First-principles data

Au2Rh2O7 (Fd-3m)
functional: r2SCAN
density: 9.39 g/cc
atomisation energy per atom: 3.79 eV atom⁻¹
N(EF): 0.729 per eV per atom

6H-gallium(III) arsenide
functional: r2SCAN
density: 5.28 g/cc
energy above the lowest-energy combination of other phases: -450 meV atom⁻¹
atomisation energy per atom: 3.31 eV atom⁻¹
measured: GaAs (sphalerite, F-43m): cohesive energy = 151.7 kcal/mol, or 3.289 eV per atom (heat of atomization from formation and evaporation heats); GaAs (zincblende, F-43m): density = 5.317 g/cm³ (300 K)

CsIrO3 (P6_3/mmc, hexagonal)
functional: r2SCAN
ΔEf: -1.19 eV atom⁻¹

ScNiAl (Pnma, orthorhombic)
functional: r2SCAN
magnetic moment: 0.00 Bohr magnetons per atom

Sc6Sn7Cl32 (P-3, trigonal)
functional: r²SCAN+rVV10
magnetic moment: 0.00 Bohr magnetons per atom

Sc3Ti4ReN8 (Cm, monoclinic)
functional: r2SCAN
ΔEf: -1.77 eV atom⁻¹

potassium lanthanum sulfide (KLaS2) (R-3m, rhombohedral)
functional: r²SCAN+rVV10
G: 26 GPa
tensile modulus: 64 GPa

Cu6GaGe (P4/mmm, tetragonal)
functional: r2SCAN
average volume per atom: 12.2 Å^3/atom

Ca2MgSn2S5 (R-3m, rhombohedral)
functional: r²SCAN+rVV10
calculated direct gap Eg^dir: 1.53 eV

La2SeS (R-3m)
functional: r2SCAN
calculated band-gap energy: 0.00 eV

LiGe3P3 (P4/m, tetragonal)
functional: r²SCAN+rVV10, with faces that a learned potential relaxed and DFT didn't
energy of formation of a 5 nm nanocrystal based on surface slabs optimised with an ML potential instead of DFT: -0.048 eV atom⁻¹

B20 MnSi (P213), interstitial H
functional: r2SCAN
binding energy Eb of one inserted H atom: -0.51 eV
relaxation volume Ω_rel of an interstitial hydrogen atom: 1.8 Å3
total magnetic moment of the cell with one extra H atom relative to the pristine cell: -0.77 μ_B
decrease in total magnetic moment on adding one H atom: 0.77 μ_B